{"formula": "TaFePtPd", "sg": "I-4m2", "case": "+1% biaxial strain in the (001) plane", "xc": "MS1", "net magnetic moment μ [μB/atom]": 0.50}
{"formula": "WCu3", "sg": "Pm-3m", "xc": "SCAN", "net magnetic moment μ [μB/atom]": 0.38}
{"formula": "CrNb2CN2", "sg": "Immm", "case": "+3% biaxial strain in the (010) plane", "xc": "DFT-r2SCAN", "net magnetic moment μ [μB/atom]": 0.00}
{"formula": "Zr2MnZn3", "sg": "R-3m", "xc": "WC", "net magnetic moment μ [μB/atom]": 0.00}
{"formula": "MnFe2Al3", "sg": "Cmmm", "xc": "DFT-r2SCAN", "net magnetic moment μ [μB/atom]": 1.12}
{"formula": "Sr2Au2NiO2Se2", "sg": "I4/mmm", "xc": "DFT-r2SCAN", "net magnetic moment μ [μB/atom]": 0.18}
{"formula": "gupeiite (triiron silicide)", "case": "-1.2% uniaxial strain along [110]", "observed": "unstrained Fe3Si (D0_3 (AlFe3 type), Fm-3m): saturation moment per atom = 1.21 μB (6.5 K)", "xc": "rMS-RPBEl", "net magnetic moment μ [μB/atom]": 1.26}
{"formula": "CrGe4", "sg": "Im-3m", "xc": "DFT-HSE06", "net magnetic moment μ [μB/atom]": 0.54}
{"formula": "Hf2Zr2VMoNi2", "sg": "I4mm", "xc": "DFT-r2SCAN", "net magnetic moment μ [μB/atom]": 0.34}
{"formula": "ReWCr10", "sg": "C2/m", "xc": "DFT (LDA)", "remark": "doubtful: the run may have ended in a false, metastable or unconverged electronic or spin state", "net magnetic moment μ [μB/atom]": 0.00}
{"formula": "nickel metasilicate (NiSiO3)", "sg": "R-3", "case": "-2.25% uniaxial strain along [0001]", "xc": "PBEsol+U+SOC", "net magnetic moment μ [μB/atom]": 0.40}
{"formula": "Fe6SnGe", "sg": "P4/mmm", "case": "on the lattice of Fe6AlGe", "xc": "r2SCAN+rVV10", "net magnetic moment μ [μB/atom]": 1.87}
{"formula": "Nb2RuNi", "sg": "P4/mmm", "case": "on the lattice of W2RuNi", "xc": "BEEF-vdW", "net magnetic moment μ [μB/atom]": 0.00}
{"formula": "Sr2CoCu", "sg": "R3m", "xc": "DFT-r2SCAN", "remark": "doubtful: the cell isn't fully relaxed", "net magnetic moment μ [μB/atom]": 0.46}
{"formula": "Li3CeBi2", "sg": "P-3m1", "xc": "DFT (LDA)", "net magnetic moment μ [μB/atom]": 0.16}
{"formula": "Heusler MnCo2Si", "sg": "Fm-3m", "case": "+1% biaxial strain in the (001) plane, other dimensions held", "observed": "unstrained MnCo2Si (Fm-3m): saturation moment per atom = 1.27 μB", "xc": "PBEsol+SOC", "net magnetic moment μ [μB/atom]": 1.25}
{"formula": "Ni4N", "sg": "Pm-3m", "case": "-2.4% biaxial strain in the (001) plane, other dimensions held", "xc": "DFT (LDA)", "net magnetic moment μ [μB/atom]": 0.18}
{"formula": "MoCu3", "sg": "Pm-3m", "xc": "MN15-L", "remark": "not the ground state", "net magnetic moment μ [μB/atom]": 0.00}
{"formula": "CuCdZnO3", "sg": "P-3m1", "xc": "vdW-DF2", "net magnetic moment μ [μB/atom]": 0.17}
{"formula": "Ru3Cu2Ag", "sg": "P3m1", "xc": "LDA+SOC", "net magnetic moment μ [μB/atom]": 0.00}
{"formula": "VCo5", "sg": "Cmmm", "xc": "DFT-PBEsol", "remark": "doubtful", "net magnetic moment μ [μB/atom]": 0.73}
{"formula": "TiWS2Te2", "sg": "P-6m2", "xc": "rVV10", "remark": "doubtful: the cells may be in different spin or electronic states, so their differences needn't come from the stated change", "net magnetic moment μ [μB/atom]": 0.05}
{"formula": "Sr2RuHgO6", "sg": "C2/m", "case": "on the lattice of Sr2RuZnO6", "xc": "BLYP+U", "net magnetic moment μ [μB/atom]": 0.20}
{"formula": "PdRhCo3", "sg": "Cmmm", "xc": "HSE12", "remark": "doubtful: the cell isn't fully relaxed", "net magnetic moment μ [μB/atom]": 1.60}
{"formula": "TaVMoS6", "sg": "P3m1", "xc": "r2SCAN+D3(BJ)", "net magnetic moment μ [μB/atom]": 0.17}
{"formula": "Sr2Mn2OTe2F2", "sg": "I4/mmm", "case": "-0.5% uniaxial strain along [110]", "xc": "DFT-PBEsol", "net magnetic moment μ [μB/atom]": 0.00}
{"formula": "LaCo2SiAs", "sg": "I4mm", "xc": "mBEEF", "net magnetic moment μ [μB/atom]": 0.32}
{"formula": "RbIrF6", "sg": "R-3m", "xc": "PBEsol+SOC", "net magnetic moment μ [μB/atom]": 0.12}
{"formula": "TiMnTe4", "sg": "P-3m1", "case": "at 0.5 GPa", "xc": "PBEsol+SOC", "net magnetic moment μ [μB/atom]": 0.46}
{"formula": "CrPt5", "sg": "P4/mmm", "xc": "DFT (LDA)", "net magnetic moment μ [μB/atom]": 0.12}
{"formula": "hexagonal Gd2O3", "sg": "P-3m1", "xc": "DFT-HSE06", "net magnetic moment μ [μB/atom]": 2.80}
{"formula": "VMoSe3Te", "sg": "P3m1", "case": "on the lattice of TaMoSe3Te", "xc": "DFT-r2SCAN", "net magnetic moment μ [μB/atom]": 0.17}